{"compound": "Si4CGe3", "space_group": "P3m1", "system": "(11-20) face, 3.7 Å thick", "method": "HSE", "ionization potential (IP) [eV]": 5.4}
{"compound": "Sr2ZnPAs", "space_group": "Cmc2_1", "system": "(100) face, 6.3 Å thick", "method": "optB88-vdW", "ionization potential (IP) [eV]": 3.8}
{"compound": "Cs2SnBrI3", "space_group": "Immm", "system": "(100) face, 14.4 Å thick", "method": "DFT-LDA", "ionization potential (IP) [eV]": 4.8}
{"compound": "Ba2Sr2P2O", "space_group": "I4/mmm", "system": "(100) face, 4.8 Å thick", "method": "r2SCAN+D4", "ionization potential (IP) [eV]": 2.3}
{"compound": "Cs2ZnSnTe4", "space_group": "I-42m", "system": "(100) face, 18.0 Å thick", "method": "r2SCAN+SOC", "ionization potential (IP) [eV]": 5.1}
{"compound": "AsP", "space_group": "C2/m", "system": "2D form, 1L", "method": "mBEEF", "ionization potential (IP) [eV]": 6.2}
{"compound": "In3Se2S2", "space_group": "C2/m", "system": "(110) surface, 14.8 Å film", "method": "r²SCAN", "ionization potential (IP) [eV]": 5.5}
{"compound": "Ga2Ge2O7", "space_group": "P21/c", "system": "(010) surface, 9.7 Å film", "method": "r2SCAN+D3(BJ)-ATM", "ionization potential (IP) [eV]": 8.1}
{"compound": "AuGaSe2", "space_group": "P4_2/m", "system": "(101) face, 4.4 Å thick", "method": "GGA-PBEsol", "ionization potential (IP) [eV]": 5.4}
{"compound": "B2S2O9", "space_group": "C2", "system": "2D form, 1L", "method": "DFT-LDA", "ionization potential (IP) [eV]": 9.3}
{"compound": "BaCeN2", "space_group": "P6_3/mmc", "system": "(11-20) face, 3.6 Å thick", "method": "GGA-PBEsol", "remark": "doubtful: this method may have relaxed the cell to another structure than the given one", "ionization potential (IP) [eV]": 1.5}
{"compound": "Pb3Se2Te", "space_group": "P-3m1", "system": "(10-10) surface, 11.4 Å film", "method": "r2SCAN+rVV10", "ionization potential (IP) [eV]": 5.0}
{"compound": "Pb2CdS3", "space_group": "Imm2", "system": "(100) face, 10.6 Å thick", "method": "HISS", "ionization potential (IP) [eV]": 4.9}
{"compound": "CdZn2O3", "space_group": "I-4m2", "system": "(100) face, 5.0 Å thick", "method": "HISS", "ionization potential (IP) [eV]": 6.8}
{"compound": "Al2SiTe", "space_group": "I-42d", "system": "(110) face, 14.7 Å thick", "method": "optB88-vdW", "ionization potential (IP) [eV]": 5.0}
{"compound": "CsRbTlSb", "space_group": "Imm2", "system": "(010) surface, 12.4 Å film", "method": "optB88-vdW", "ionization potential (IP) [eV]": 2.2}
{"compound": "C3NH5Br", "space_group": "P-1", "system": "sheet, 2 layers", "method": "rVV10", "ionization potential (IP) [eV]": 6.8}
{"compound": "ordered W0.5Mo0.5S0.5Se1.5", "space_group": "Pmc2_1", "system": "2D form, 3 monolayers", "method": "HSE06+D3", "remark": "doubtful", "ionization potential (IP) [eV]": 5.9}
{"compound": "Rb2MgClBr3", "space_group": "Immm", "system": "(100) face, 7.5 Å thick", "method": "r2SCAN+D3(BJ)", "ionization potential (IP) [eV]": 5.7}
{"compound": "SnTaO3", "space_group": "C2", "system": "(100) face, 5.2 Å thick", "method": "HSE", "ionization potential (IP) [eV]": 5.9}
{"compound": "ordered In0.5Ga0.5Se0.5Te0.5", "space_group": "P6_3mc", "system": "2D form, 3 monolayers", "method": "HSE06+D3", "remark": "doubtful", "ionization potential (IP) [eV]": 6.1}
{"compound": "Bi5SbS3Te6", "system": "neutral vacant S site (VS) (site 1 of 3) in a sheet, calculated in a cell of 30 atoms", "method": "HSE", "remark": "doubtful: the cells may differ in a second way, such as a distortion that only some of them made, so their differences needn't come from the stated change", "ionization potential (IP) [eV]": 5.2}
{"compound": "Sn4PtS9Se", "space_group": "Cm", "system": "sheet, 1 layer", "method": "optB86b-vdW", "remark": "doubtful", "ionization potential (IP) [eV]": 6.6}
{"compound": "PtPd3Se8", "space_group": "C2/m", "system": "2D form, 1L", "method": "HSE06+D3(BJ)", "remark": "doubtful: this k-mesh is coarse for a metal", "ionization potential (IP) [eV]": 5.9}